Computed values

Calculations on Mg3Zn3Se4Te2 (space group P3m1) with PET-OMAD-S (machine-learned potential) yield a bulk modulus of 48 GPa.

With MACE-MPA-0 (machine-learned potential), we obtain for pyrite-type PtO2 (ε_biax = +2.4% in the (111) plane) a strain energy of 13.60 meV/atom and an average in-plane stress (tensile positive) of 8.437 GPa.

Calculations on C10H18Br2N4S2Sn (space group No. 2) (-1.2% uniaxial deformation along [010]) with r²SCAN+rVV10 (remark: doubtful: the cell's symmetry or starting geometry may have kept it from a lower structure) yield an electron effective mass of 3.12 mₑ.

With DFT-r2SCAN, we obtain for Pt4NiAg (space group No. 123) (collinear AFM, moments changing sign from one (110) plane to the next) (remark: doubtful: differences from other cells or methods may come from unequal k-meshes, smearings or other settings) a N(E) within ~0.4 eV of EF of 0.957 states/eV per atom.

Calculations on Ge2Si5C (space group No. 156) (under 6 GPa pressure) with DFT-r2SCAN yield a lattice parameter along the a axis of 3.618 angstrom, a unit cell dimension c of 12.12 angstrom, a calculated density of 3.597 g/cm³, an avg. NN distance rNN of 2.164 angstrom, a minimum first-shell distance around C of 1.897 angstrom and a first-shell C bond distance (max.) of 1.897 angstrom.

Calculations on B5Al3PSb7 (space group No. 25) (-2.4% uniaxial deformation along [100]) with DFT-r2SCAN yield a N(E) within ~0.4 eV of EF of 0.083 states/eV per atom, a strain energy of 5.273 meV/atom and a σ_uniaxial (tensile > 0) of -3.083 GPa.

Calculations on LuSeCl (space group Pmmn) with vdW-DF-C09 yield a formation energy per atom of -2.17 eV/atom.

Calculations on Ni5Pd2Zn (space group No. 139) with MACE-MPA-0 (machine-learned potential) yield a cell volume per atom of 12.4 Å³ per atom.